Calculated properties

Calculations on Zn4SSe3 (Amm2) (-1.5% [010] uniaxial strain) with r²SCAN yield a hole mass (harmonic mean over directions) of 0.331 m_e, an energy relative to the unstrained cell of 1.487 meV/atom and a uniaxial stress, positive in tension of -1.375 GPa.
Calculations on α-V2O5 (Pmmn) with GGA-PBEsol yield a hole mass (harmonic mean over directions) of 2.902 m_e.
With WC, we obtain for Cd3Zn3Se5Te (P3m1) (+1.6% equibiaxial strain in (0001), other strain components zero) a hole mass (harmonic mean over directions) of 0.231 m_e.
With DFT-LDA, we obtain for C7H7ClO4 (P-1) (remark: doubtful) a hole mass (harmonic mean over directions) of 4.950 m_e.